{"formula": "gas-phase ion-pair formation e⁻ + Me2NNH2 → NMe2⁺ + NH2⁻ + e⁻", "case": "parent molecule: 1,1-dimethylhydrazine", "xc": "B2GP-PLYP-D3(BJ)//ωB97X-D3(BJ)", "remark": "not checked against measurements; a ground state's spin is unsure; the ion is taken intact, though it has a lower isomer", "minimum energy thermochemically required for the reaction at 0 K [eV]": 10.65}
{"formula": "gas-phase dissociative ionization e⁻ + C6H5F → C6H4F (SMILES Fc1[c]cccc1) + H⁺ + 2 e⁻", "case": "parent molecule: fluorobenzene", "xc": "CCSD(T)//ωB97X-D3(BJ)", "minimum energy thermochemically required for the reaction at 0 K [eV]": 18.51}
{"formula": "the gas-phase dissociative ionization e⁻ + SbCl2 → SbCl⁺ + Cl + 2 e⁻", "xc": "CCSD(T)//ωB97X-D3(BJ)", "remark": "not checked against measurements", "minimum energy thermochemically required for the reaction at 0 K [eV]": 11.52}
{"formula": "gas-phase dissociative ionization e⁻ + AlMe(tBu) → Al(tBu) + CH3⁺ + 2 e⁻", "xc": "CCSD(T)//ωB97X-D3(BJ)", "remark": "not checked against measurements", "minimum energy thermochemically required for the reaction at 0 K [eV]": 11.67}
{"formula": "O⁻ production by DEA to gas-phase MoO2Cl(OH) with MoOCl(OH) as the neutral fragment", "xc": "CCSD(T)//ωB97X-D3(BJ)", "remark": "not checked against measurements; some of this molecule's thresholds have a large triples correction", "minimum energy thermochemically required for the reaction at 0 K [eV]": 4.98}
{"formula": "the gas-phase dissociative ionization e⁻ + Co(C2Me2)(CO)(NO) → Co(C2Me2)(NO)⁺ + CO + 2 e⁻", "case": "C2Me2: 2-butyne", "xc": "PBE0-D3(BJ)//ωB97X-D3(BJ)", "remark": "not checked against measurements; a ground state's spin is unsure", "minimum energy thermochemically required for the reaction at 0 K [eV]": 8.20}
{"formula": "AlCl2⁺ formation from gas-phase AlFCl2 (e⁻ + AlFCl2 → AlCl2⁺ + F + 2e⁻)", "xc": "CCSD(T)//ωB97X-D3(BJ)", "remark": "not checked against measurements", "minimum energy thermochemically required for the reaction at 0 K [eV]": 14.49}
{"formula": "the gas-phase dissociative ionization e⁻ + BCl(NEt2) → BCl⁺ + NEt2 + 2 e⁻", "xc": "CCSD(T)//ωB97X-D3(BJ)", "remark": "not checked against measurements", "minimum energy thermochemically required for the reaction at 0 K [eV]": 13.54}